Computed values

We ran r2SCAN on r2SCAN+rVV10 geometries on reacted HF (split into F (on Si) and H (on C)) on bare 4H-SiC(11-20) (coverage 0.93 per nm²) (remark: other products may be lower) and found that its change in vacuum level on adsorption (after minus before) is 0.05 eV.
We ran rev-vdW-DF2 with HSE06 band edges on Si substituting for Sb (Si_Sb) in Al1 Ga1 Sb2 (space group No. 115) (an ordered alloy, with the pure elements as reservoirs) (remark: not checked against measurements) and found that its defect formation energy E^f for a mid-gap Fermi level is 0.50 eV and its favored charge state for the Fermi level at the gap center is -1 e.
When a Zn atom (with a share of the trapped electrons; neighbours O at 2.00, 2.11 and 2.12 Å; nearest metal Zn at 2.53 Å; 1.54 Å from the defect) at an O vacancy with one H 3.5 Å away (charge -1; as H on metal; the missing O was bonded to 3 In and 1 Zn; the metals nearest to the vacant site are Zn at 1.5 Å, Zn at 1.7 Å, Zn at 1.8 Å, Zn at 2.4 Å and Zn at 3.2 Å) in am-InGaZnO4 is calculated with r2SCAN ΔSCF (remark: not checked against measurements; a learned potential made the glass; metals trap two of the electrons, and in HSE06 such forms are almost never as stable as charge +1; includes a lasting rearrangement of the glass; without the cell's charged background, about 0.2 eV higher per unit of positive charge), the Zn 2p XPS binding energy shift vs. the mean over Zn atoms in the defect-free film is 0.27 eV.
When the reaction NiCp2(g) + CH3CH(CH3)OH(g) → Ni(s) + 2 CpH(g) + CH3C(CH3)O(g) is calculated with RPBE//rev-vdW-DF2 (remark: this method missed its lab check, putting depositions too far uphill), the electronic energy change of the reaction, ΔE is -0.36 eV, the ΔG_rxn (200 °C, each gas at 1 bar) is -1.29 eV, the ΔG_rxn (300 °C, each gas at 1 bar) is -1.46 eV and the ΔG_rxn (400 °C, each gas at 1 bar) is -1.62 eV.
When one H2O molecule in amorphous TiSi2O6 (at one cell's lowest site, centred 2.46 Å from the nearest atom of the undisturbed glass, closest contact H to O 2.10 Å) is calculated with PBE0-D3(BJ) on r2SCAN+rVV10 geometries (remark: not checked against measurements; a learned potential made the glass; bonds of the glass change), the incorporation energy E_inc (free-gas reference, negative means bound) is -0.85 eV.
When the reaction of SiBr2Cl2 with HCl to form SiBrCl3 and HBr in the gas phase is calculated with PBE0-D3(BJ)//ωB97X-D3(BJ) (remark: the same calculation in ωB97M-V missed its lab check on activation energies), the enthalpy of the singlet transition state relative to the separated reactants at 298 K is 145.9 kJ/mol.
When Cr on Ti's site in TiB2 (space group P6/mmm) is calculated with RPBE on r2SCAN geometries, the local magnetic moment on Cr is 0.95 Bohr magnetons.
We ran binary-encounter-Bethe (BEB) theory on G0W0 levels//ωB97X-D3(BJ) on gaseous AlH2(NMe3) (name: dihydrido(trimethylamine)aluminium) (remark: not checked against measurements) and found that its total ionization cross section at an incident electron energy of 8 eV is 0.587 Å², its total ionization cross section at an incident electron energy of 10 eV is 1.23 Å², its total ionization cross section at an incident electron energy of 12 eV is 2.20 Å², its total ionization cross section at an incident electron energy of 15 eV is 3.88 Å², its total ionization cross section at an incident electron energy of 20 eV is 7.34 Å² and its total ionization cross section at an incident electron energy of 30 eV is 12.1 Å².
When the reaction Si2H6* → 2 SiH3* on Si-terminated NiSi2(111) precovered with 5.2 CH2CHCH2 per nm² (1.15 nm² cell) is calculated with optB88-vdW//rev-vdW-DF2 (remark: the same calculation in rev-vdW-DF2 missed its lab check on clean surfaces' barriers; the layer has a lower arrangement that the search missed; the surface itself rearranges; counts from the reactant's rearranged layer; the search may have missed a lower arrangement of the layer; no saddle, and the path may rise further), the peak energy of the proposed reaction pathway with respect to the gaseous reactant is 2.32 eV.
We ran transition-state theory on HSE06-D3(BJ)//r2SCAN+rVV10 with a CCSD(T) cluster correction on the reaction O-SiH2(NHtBu)* + N2O → O-SiH(NHtBu)(OH)* + N2 (oxidant's insertion; following O-H* + SiH2(NHtBu)2 → O-SiH2(NHtBu)* + tBuNH2; the grafted Si is bonded to one O of the surface) on (101)-oriented alpha-cristobalite SiO2 with a silanol number of 4.9 OH/nm2 (all single silanols) (1.63 nm² cell) (remark: not checked against measurements; a lower path may exist) and found that its common logarithm of the reaction rate in s⁻¹ per open site under 1 Torr of reactant gas at 100 °C is -21.7, its common logarithm of the reaction rate in s⁻¹ per open site under 1 Torr of reactant gas at 200 °C is -16.4, its common logarithm of the reaction rate in s⁻¹ per open site under 1 Torr of reactant gas at 300 °C is -12.9, its common logarithm of the reaction rate in s⁻¹ per open site under 1 Torr of reactant gas at 400 °C is -10.5, its log10(kf/s⁻¹) at 100 °C starting from the adsorbed pre-reaction complex is -15.0 and its log10(kf/s⁻¹) at 200 °C starting from the adsorbed pre-reaction complex is -9.0.
When an ordered monolayer of the phosphonic acid C11H23O3P (R-PO(OH)2 → RPO3H* + H*, R = undec-10-enyl, H* on a surface anion) on bare monoclinic ZrO2(-111) (2.25 molecules per nm², 1 per cell) is calculated with rev-vdW-DF2 (remark: this kind of calculation missed its lab check; such changes were mostly too negative; protons moved, so the layer isn't quite the equation's product), the change in work function after coating, taken as the vacuum-level step with band bending neglected is -0.89 eV.
We ran harmonic transition-state theory on RPBE//rev-vdW-DF2 on the bond-breaking step that turns adsorbed CHCCHCHCHC into adsorbed CCHCHCHCC plus hydrogen adatom on Al/Ru-terminated RuAl(110) and found that its log10 of the forward rate constant in s⁻¹ at 200 °C is 6.5, its log10 of the forward rate constant in s⁻¹ at 300 °C is 7.8, its log10 of the forward rate constant in s⁻¹ at 400 °C is 8.7 and its log10 of the reverse rate constant in s⁻¹ at 300 °C, per site at unit coverages is 7.1.